Calculated properties

coesite (silicon dioxide) was studied in r2SCAN, where its calculated band gap equals 6.53 eV. When SiO2 (phase not stated) is measured, the band gap is 9.0 eV (indirect).
Within r2SCAN, sodium bismuthate(V) (R3c) (element: O) is found to have a formation energy of a surface O vacancy of -1.28 eV.